First-principles data

Q: What does r2SCAN meta-GGA give for rhombohedral Ti3MnCo4 [R-3m]?
A: The elastic constant (C11) is 301 GPa, the elastic constant (C12) is 98.9 GPa, the elastic constant (C13) is 93.6 GPa, the elastic constant (C33) is 305 GPa, the elastic constant (C44) is 92.4 GPa and the elastic constant (C14) is -9.4 GPa.

Task: estimate the r²SCAN+U result for CrAsO4 [Cmmm].
Answer: elastic constant (C44) 105 GPa, elastic constant (C55) 228 GPa and elastic constant (C66) 56.0 GPa

Task: estimate the r²SCAN+rVV10 result for orthorhombic Sr2CaP2 [Cmc2_1].
Answer: elastic constant (C11) 85.7 GPa, elastic constant (C12) 27.7 GPa, elastic constant (C13) 28.5 GPa, elastic constant (C22) 69.2 GPa, elastic constant (C23) 29.7 GPa and elastic constant (C33) 52.3 GPa

Task: estimate the r2SCAN meta-GGA result for Pr2Co2SiC [Immm].
Answer: elastic constant (C44) 19.2 GPa, elastic constant (C55) 21.6 GPa and elastic constant (C66) 54.3 GPa

Q: What does r²SCAN+rVV10 give for orthorhombic TaNi2TeSe [Pnma]?
A: The elastic constant (C44) is 11.4 GPa, the elastic constant (C55) is 13.2 GPa and the elastic constant (C66) is 62.6 GPa.

Task: estimate the r2SCAN meta-GGA result for rhombohedral Sr3V2S8 [R-3m].
Answer: elastic constant (C11) 57.2 GPa, elastic constant (C12) 33.3 GPa, elastic constant (C13) 33.0 GPa, elastic constant (C33) 103 GPa, elastic constant (C44) 8.7 GPa and elastic constant (C14) 3.1 GPa

Q: What does r2SCAN meta-GGA give for monoclinic BiAuOSe [P2_1]?
A: The elastic constant (C11) is 45.5 GPa, the elastic constant (C12) is 14.8 GPa, the elastic constant (C13) is 0.1 GPa, the elastic constant (C22) is 63.6 GPa, the elastic constant (C23) is 8.7 GPa and the elastic constant (C33) is 59.3 GPa.

Q: What does r2SCAN meta-GGA give for tetragonal FePd6Sb [P4/mmm]?
A: The elastic constant (C11) is 232 GPa, the elastic constant (C12) is 145 GPa, the elastic constant (C13) is 147 GPa, the elastic constant (C33) is 222 GPa, the elastic constant (C44) is 75.9 GPa and the elastic constant (C66) is 70.8 GPa.

Q: What does r2SCAN meta-GGA give for monoclinic Co3PdSb8 [P2/m]?
A: The elastic constant (C46) is -4.3 GPa.

Q: What does r2SCAN meta-GGA give for Ba6Si2O [P21/c]?
A: The elastic constant (C11) is 40.1 GPa, the elastic constant (C12) is 18.0 GPa, the elastic constant (C13) is 16.8 GPa, the elastic constant (C22) is 29.3 GPa, the elastic constant (C23) is 14.8 GPa and the elastic constant (C33) is 37.1 GPa.

Task: estimate the r2SCAN meta-GGA result for rhombohedral ScHf4Se8 [R-3m].
Answer: elastic constant (C11) 135 GPa, elastic constant (C12) 30.5 GPa, elastic constant (C13) 31.9 GPa, elastic constant (C33) 84.4 GPa, elastic constant (C44) 36.1 GPa and elastic constant (C14) -10.1 GPa

Q: What does r2SCAN meta-GGA give for hexagonal ScHfPt4Ga2 [P-6m2]?
A: The elastic constant (C11) is 276 GPa, the elastic constant (C12) is 160 GPa, the elastic constant (C13) is 119 GPa, the elastic constant (C33) is 278 GPa and the elastic constant (C44) is 53.7 GPa.

Task: estimate the r2SCAN meta-GGA result for Sr3Cu2O4F2 [I4/mmm].
Answer: elastic constant (C11) 220 GPa, elastic constant (C12) 82.9 GPa, elastic constant (C13) 49.4 GPa, elastic constant (C33) 171 GPa, elastic constant (C44) 24.9 GPa and elastic constant (C66) 77.7 GPa

Q: What does r2SCAN meta-GGA give for tetragonal Ca3CuON2 [P4/mmm]?
A: The elastic constant (C11) is 165 GPa, the elastic constant (C12) is 62.3 GPa, the elastic constant (C13) is 51.4 GPa, the elastic constant (C33) is 248 GPa, the elastic constant (C44) is 46.4 GPa and the elastic constant (C66) is 66.5 GPa.

Task: estimate the r²SCAN+U+rVV10 result for RbCrCl3 [P-1].
Answer: elastic constant (C44) 12.0 GPa, elastic constant (C55) 5.7 GPa, elastic constant (C66) 3.3 GPa, elastic constant (C14) -0.3 GPa, elastic constant (C15) 5.4 GPa and elastic constant (C16) -4.7 GPa

Q: What does r²SCAN+rVV10 give for monoclinic La6As2P3Te [C2/m]?
A: The elastic constant (C11) is 164 GPa, the elastic constant (C12) is 26.9 GPa, the elastic constant (C13) is 31.0 GPa, the elastic constant (C22) is 129 GPa, the elastic constant (C23) is 64.9 GPa and the elastic constant (C33) is 125 GPa.

Task: estimate the r²SCAN+rVV10 result for monoclinic Au3F8 [P2_1/c].
Answer: elastic constant (C46) -3.2 GPa

Task: estimate the r2SCAN meta-GGA result for tetragonal Sc4CSb2 [I4/mmm].
Answer: elastic constant (C11) 175 GPa, elastic constant (C12) 24.5 GPa, elastic constant (C13) 44.2 GPa, elastic constant (C33) 176 GPa, elastic constant (C44) 29.4 GPa and elastic constant (C66) 58.0 GPa

Q: What does r2SCAN meta-GGA give for triclinic SrSe2O5 [P-1]?
A: The elastic constant (C45) is -3.4 GPa, the elastic constant (C46) is -2.9 GPa and the elastic constant (C56) is -1.2 GPa.

Q: What does r²SCAN+U give for rhombohedral Fe3Sb(PO4)6 [R3]?
A: The elastic constant (C11) is 79.2 GPa, the elastic constant (C12) is 11.1 GPa, the elastic constant (C13) is 29.5 GPa, the elastic constant (C33) is 73.5 GPa, the elastic constant (C44) is 39.0 GPa and the elastic constant (C14) is -3.5 GPa.

Q: What does r²SCAN+U give for monoclinic Co3O5F [P2/m]?
A: The elastic constant (C44) is 104 GPa, the elastic constant (C55) is 191 GPa, the elastic constant (C66) is 121 GPa, the elastic constant (C15) is 18.7 GPa, the elastic constant (C25) is 10.4 GPa and the elastic constant (C35) is 35.0 GPa.

Q: What does r2SCAN meta-GGA give for Gd3Bi2O8 [Cm]?
A: The elastic constant (C44) is 19.7 GPa, the elastic constant (C55) is 57.3 GPa, the elastic constant (C66) is 22.9 GPa, the elastic constant (C15) is 4.3 GPa, the elastic constant (C25) is 1.5 GPa and the elastic constant (C35) is -8.0 GPa.

Q: What does r2SCAN meta-GGA give for monoclinic CuMg4O5 [C2/m]?
A: The elastic constant (C44) is 128 GPa, the elastic constant (C55) is 90.6 GPa, the elastic constant (C66) is 140 GPa, the elastic constant (C15) is -27.1 GPa, the elastic constant (C25) is -3.7 GPa and the elastic constant (C35) is -39.2 GPa.

Q: What does r2SCAN meta-GGA give for Y2Ni2In3 [C2/m]?
A: The elastic constant (C44) is 63.6 GPa, the elastic constant (C55) is 40.0 GPa, the elastic constant (C66) is 39.1 GPa, the elastic constant (C15) is 2.1 GPa, the elastic constant (C25) is 0.5 GPa and the elastic constant (C35) is 10.7 GPa.